Simulation summary

NiZrGeAs in P4/nmm, Pt substituting for Ni, 1 in 8 by PBEsol+DMFT => highest long-lived on-site d-electron moment in the paramagnetic (PM) phase 0.198 μ_B, maximum short-time (τ = 0) d-shell moment 0.989 μ_B
Cr4SbSe8 in No. 166 by PBEsol+DMFT => highest long-lived on-site d-electron moment in the paramagnetic (PM) phase 3.396 μ_B, maximum short-time (τ = 0) d-shell moment 3.605 μ_B
Cu7YO12 in No. 204, neutral Cu-site vacancy (VCu) (6-fold site), 40-atom cell by PBEsol+DMFT => highest long-lived on-site d-electron moment in the paramagnetic (PM) phase 0.173 μ_B, maximum short-time (τ = 0) d-shell moment 0.995 μ_B
NiTa4P(101) surface in No. 124, 5.7 Å film by PBEsol+DMFT => highest long-lived on-site d-electron moment in the paramagnetic (PM) phase 0.070 μ_B, maximum short-time (τ = 0) d-shell moment 1.093 μ_B, mass enhancement factor 1.038
ScFe4As2 in P42/mnm, (100) surface, 3.5 Å film by PBEsol+DMFT => highest long-lived on-site d-electron moment in the paramagnetic (PM) phase 2.271 μ_B, maximum short-time (τ = 0) d-shell moment 2.598 μ_B
NiMnSrGe2(100) surface in No. 119, 6.2 Å film by PBEsol+DMFT => highest long-lived on-site d-electron moment in the paramagnetic (PM) phase 3.317 μ_B, maximum short-time (τ = 0) d-shell moment 3.487 μ_B
Ni7Ru in No. 225, Ir incorporated on the Ru sublattice (IrRu), 1 in 4 by PBEsol+DMFT => highest long-lived on-site d-electron moment in the paramagnetic (PM) phase 0.460 μ_B, maximum short-time (τ = 0) d-shell moment 1.566 μ_B
MnFe2Al3 in P4/mmm, (101) surface, 8.1 Å film by PBEsol+DMFT => highest long-lived on-site d-electron moment in the paramagnetic (PM) phase 2.824 μ_B, maximum short-time (τ = 0) d-shell moment 3.145 μ_B
AlCo4Sc in No. 216 by PBEsol+DMFT => highest long-lived on-site d-electron moment in the paramagnetic (PM) phase 0.395 μ_B, maximum short-time (τ = 0) d-shell moment 1.475 μ_B
Ru2CaSiP in No. 42 by PBEsol+DMFT => highest long-lived on-site d-electron moment in the paramagnetic (PM) phase 0.074 μ_B, maximum short-time (τ = 0) d-shell moment 1.404 μ_B, mass enhancement factor 1.090
Mn3ZnO7 in No. 148, Ag incorporated on the Zn sublattice (AgZn), 1 in 4 by PBEsol+DMFT (remark: not the ground state) => highest long-lived on-site d-electron moment in the paramagnetic (PM) phase 2.936 μ_B, maximum short-time (τ = 0) d-shell moment 3.140 μ_B
geikielite (magnesium titanium trioxide) in No. 148, Cr incorporated on the Mg sublattice (CrMg), 1 in 14 by PBEsol+DMFT => highest long-lived on-site d-electron moment in the paramagnetic (PM) phase 2.931 μ_B, maximum short-time (τ = 0) d-shell moment 3.061 μ_B
langasite-type Mn3Pb3P2TeO14 by PBEsol+DMFT (remark: not the ground state) => highest long-lived on-site d-electron moment in the paramagnetic (PM) phase 4.840 μ_B, maximum short-time (τ = 0) d-shell moment 4.856 μ_B
Hf2Co2In, (100) film, about 7 Å thick (on the ordered crystal's own axes), with Ir for the outermost Co by PBEsol+DMFT => highest long-lived on-site d-electron moment in the paramagnetic (PM) phase 0.134 μ_B, maximum short-time (τ = 0) d-shell moment 1.417 μ_B, mass enhancement factor 1.074
kesterite-type copper zinc tin selenide, Co incorporated on the Cu sublattice (CoCu) (site 1 of 2), 1 in 8 by PBEsol+DMFT => highest long-lived on-site d-electron moment in the paramagnetic (PM) phase 1.924 μ_B, maximum short-time (τ = 0) d-shell moment 1.992 μ_B
PdVZr2N in No. 123 by PBEsol+DMFT => highest long-lived on-site d-electron moment in the paramagnetic (PM) phase 0.937 μ_B, maximum short-time (τ = 0) d-shell moment 2.013 μ_B